- HfO2: polar orthorhombic HfO2 with 1 C, 1 Ti and 1 H added, and 1 Hf removed, in charge state +1, structure 0cb4e2: PBEsol energy from the start -1.87 eV
- (001)-oriented Si slab with an extra 1 O, 1 Si and 1 H in arrangement 53465f: r2SCAN meta-GGA energy from the start -0.62 eV
- ML MoS₂ structure no. 858823 (atoms added: 1 C and 1 H, atoms removed: 3 S): PBEsol energy from the start 0.09 eV
- SiC: 4H-SiC with 1 C and 2 N added, structure 274687: r2SCAN meta-GGA energy from the start -0.66 eV
- Al2O3: α-Al2O3 with 1 C and 2 H added, structure e973c4: r2SCAN meta-GGA energy from the start -1.05 eV
- GaAs: GaAs with 1 B and 2 H added, and 1 Ga removed, in charge state −2, structure 2eb997: r2SCAN meta-GGA energy from the start -0.51 eV
- GaN: the GaN(10−10) surface with 1 Mg and 1 O added, structure 7d8cf4: r2SCAN meta-GGA energy from the start -0.11 eV
- WS2: monolayer WS2 with 4 O added and 1 S removed, structure 40a035: PBEsol energy from the start -4.88 eV
- SiO2: α-quartz with 2 C and 1 N added, and 2 O removed, in charge state +1, structure 80dac9: PBEsol energy from the start -0.02 eV
- Ge: germanium with 1 F and 1 Ge added, in charge state +1, structure b66b7d: PBEsol energy from the start -0.58 eV
- ZrO2: monoclinic ZrO2 with 1 Cl, 1 Nb and 1 O added, and 1 Zr removed, structure bc0485: PBEsol energy from the start -0.21 eV
- AlN: AlN with 1 C, 2 Sc and 1 H added, and 2 Al and 1 N removed, in charge state +1, structure 0302db: PBEsol energy from the start -0.86 eV
- MoTe2: monolayer MoTe2 with 1 N, 1 O and 1 H added, and 1 Mo removed, structure 02b780: PBEsol energy from the start 0.35 eV
- BN: monolayer hexagonal BN with 2 B removed, structure 94dbba: PBEsol energy from the start -1.85 eV
- Ru: the Ru(0001) surface with 3 C and 1 O added, structure b471b3: PBEsol energy from the start -0.15 eV
- In2O3: In2O3 with 1 N and 2 Sn added, and 2 In removed, in charge state +1, structure 1e3121: PBEsol energy from the start 0.02 eV